DFT results

A copper interstitial in Pb2Gd2O7 pyrochlore was studied in r2SCAN meta-GGA, where its binding energy of one added Cu atom equals -1.95 eV, its volume that one added Cu atom takes up equals 23.1 Å³ and its change of the cell's net moment with one Cu atom added equals 1 μB.